First-principles data

Calculations on RbBiO$_{2}$ (space group C2/c) with HSE yield a calculated E$_{gap}$ of 3.05 eV.
With r2SCAN+U, we obtain for Ti5O9 (space group P-1) a shear modulus G of 88 GPa and a Young's modulus (Y) of 229 GPa.
With r²SCAN, we obtain for SnGe3B12 (space group Imm2) a magnetization M of 0.00 Bohr magnetons per atom.
Calculations on MgAl$_{2}$As$_{2}$ (space group R-3m) with r²SCAN yield a formation energy per atom of -0.47 eV per atom.
Calculations on Sc$_{3}$NbN$_{4}$ (space group Pm-3m) (spin-orbit: if heavy) with phonons alone in r2SCAN, at 300 K yield a phonon-limited electrical resistivity at 300 K (r2SCAN, including any spin-orbit correction) of 21.49 uOhm cm and an electron MFP at 300 K (r²SCAN, incl. SOC correction if any) of 5.8 nm.
With r2SCAN+rVV10, we obtain for BaPb$_{2}$F$_{6}$ (space group P-62m) a magnetization M of 0.00 Bohr magnetons per atom.
Calculations on Li$_{2}$SrCa$_{2}$Ge$_{2}$Te$_{4}$Se$_{2}$ (space group R-3m) with r2SCAN+rVV10 yield a shear modulus G of 29 GPa and a Young's modulus (Y) of 71 GPa.
With r2SCAN+rVV10, we obtain for TlNbO$_{2}$F$_{2}$ (space group Pc) an atomic volume of 15.3 A^3/atom.
With isotropic Eliashberg theory in r2SCAN, we obtain for HfTa$_{2}$Nb$_{5}$ (space group R3m) a superconducting T$_{c}$ within the isotropic approximation to Eliashberg theory of 11.6 K.
Calculations on Ca2AuP (space group P21/m) (temperature: 300) with derived from AMSET without the carriers' screening of phonons (r2SCAN's bands fitted to HSE06's, with spin-orbit coupling), and from the phonons' Boltzmann equation (r2SCAN) yield a dimensionless figure of merit at 600 K, optimised over electron concentration, with the phonon thermal conductivity scaled from 300 K of 0.49.
With r2SCAN+rVV10, we obtain for Rb2MgHgCdTe4 (space group I222) a calculated E$_{gap}$ of 1.83 eV.
Calculations on MgZnSc$_{3}$SbS$_{8}$ (space group R3m) (start: r²SCAN, carriers: holes) with G0W0 from r2SCAN, with spin-orbit coupling where it matters, averaged at 300 K, over all directions yield an average hole effective mass (G0W0) of 0.72 mₑ.
Calculations on LiMgSb (space group P4/nmm) with r2SCAN+rVV10 yield a bulk modulus B of 30 GPa.
With r2SCAN+rVV10, we obtain for HfSnGeS$_{4}$ (space group Pnma) a formation energy per atom of -0.97 eV per atom.
Calculations on BaIn$_{2}$P$_{2}$ (space group P6$_{3}$/mmc) (carriers: electrons) with HSE06 with spin-orbit coupling where it matters, over all directions yield an effective mass of electrons of 0.18 mₑ.
With r²SCAN, we obtain for Ni$_{3}$Rh$_{8}$(401) surface (space group C2/m) a surface energy γ of 2.51 J m⁻².
Calculations on Y3In2Te6 (space group R-3m) with vdW-DF-cx yield a mass density of 5.84 g/cm³, a ΔE vs. competing phases of 63 meV/atom and an electronic DOS g(E$_{F}$) of 0.28 per eV per atom.
Calculations on Li$_{5}$Mg$_{2}$AlP$_{4}$ (space group I-42m) with r²SCAN yield a high-frequency relative permittivity of 6.35, a lowest optical phonon frequency at Γ of 184 cm^-1, a frequency of the highest optical mode at the Γ point (LO–TO splitting included) of 475 cm^-1 and a mean infrared-active phonon frequency of 315 cm^-1.
With Boltzmann equation in PET-MAD, on a structure that the potential relaxed and DFT didn't, we obtain for LaMg$_{2}$SbO$_{6}$ (space group R3) (temperature: 300) an average κ$_{L}$ at 300 K (MLIP, BTE) of 4.54 W/mK, a MLIP-BTE lattice thermal conductivity κ$_{L}$ in the best-conducting direction at 300 K of 4.68 W/mK, a Boltzmann-transport lattice thermal conductivity κ$_{l}$ along the poorest-conducting direction at 300 K from a machine-learned force field of 4.26 W/mK, a ratio of maximum to minimum directional lattice thermal conductivity at 300 K from the Boltzmann transport equation with a machine learning interatomic potential of 1.10, an average isotopically pure lattice thermal conductivity at 300 K (BTE, machine-learning potential) of 4.55 W/mK and an avg. phonon linewidth/frequency (300 K, BTE, ML potential) of 1.95 %.
With r2SCAN+U, we obtain for MgNi$_{3}$O$_{4}$ (space group P4/mmm) a mass density of 5.98 g/cm³ and a ΔE vs. competing phases of 6 meV/atom.
Calculations on Tl3AsS3 (space group R3m) with r2SCAN+rVV10 yield a calculated E$_{gap}$ of 1.15 eV.
Calculations on Si$_{5}$C$_{2}$N$_{4}$ (space group Cm) (temperature: 300, grain: 20) with Boltzmann equation in PET-MAD, on a structure that the potential relaxed and DFT didn't yield a mean LTC in 20 nm grains at 300 K from Boltzmann transport calculations using a machine-learned force field of 17.14 W/mK.
Calculations on Y4Sb3O12(AsO4) (space group C2) with r²SCAN yield a mass density of 5.87 g/cm³, a ΔE vs. competing phases of 51 meV/atom and an energy of cohesion of 5.59 eV per atom.
Calculations on Ni$_{3}$PdPt$_{2}$O$_{9}$ (space group P-3) with r2SCAN+U yield a maximum on-site magnetic moment of 1.66 μ_B, a magnetisation μ$_{0M}$ of 0.00 T and a magnetic energy difference ΔE = E$_{other}$ − E$_{FM}$ (lowest-energy other order) of -4 meV per magnetic atom.
With GGA-PBEsol, we obtain for ordered Hf$_{0.75}$Ti$_{0.25}$N (space group Pm-3m) a bulk modulus B of 285 GPa.
Calculations on RhO$_{2}$ (space group I4/m) with r2SCAN+rVV10 yield a shear modulus G of 33 GPa and a Young's modulus (Y) of 92 GPa.
Calculations on NaW$_{2}$SbO$_{8}$ (space group P1) with r²SCAN yield a bulk modulus B of 38 GPa.
With r²SCAN, we obtain for Cs$_{2}$HgCd$_{2}$Te$_{3}$S (space group C2) (no spin) a mass density of 5.43 g/cm³ and an energy of cohesion of 2.35 eV per atom.
With r2SCAN+rVV10, we obtain for Zr3BeAlC4 (space group R3m) a mass density of 5.66 g/cm³, a ΔE vs. competing phases of 12 meV/atom, an energy of cohesion of 7.04 eV per atom and an electronic DOS g(E$_{F}$) of 0.11 per eV per atom.
With r²SCAN, we obtain for ordered Sn$_{0.5}$Ge$_{0.5}$O$_{2}$ (space group I4$_{1}$md) a magnetization M of 0.00 Bohr magnetons per atom.
Calculations on MgPo (space group F-43m) with r2SCAN+rVV10 yield a magnetization M of 0.00 Bohr magnetons per atom.
With r2SCAN+U, we obtain for Pb$_{2}$MoO$_{4}$ (space group P2$_{1}$/c) a calculated E$_{gap}$ of 0.73 eV.